elementary step HCOOH* → CHOH* + O* on CO-covered Ru(10-15) with 8.9 preadsorbed CO per nm², in-plane cell area 1.35 nm² by rev-vdW-DF2 (remark: the barrier may be too high, as the path starts above the reactants' lowest state; the layer rearranges into a higher form than its reference, and a lower one may exist; the search may have missed a lower arrangement of the layer) -> TS O···C distance (bond cleavage) 1.82 angstrom, magnitude of the TS imaginary frequency with the slab atoms held fixed 285 1/cm, Bader charge on the adsorbate in the transition state (net) -0.48 e, ZPE difference between transition state and initial state -0.07 eV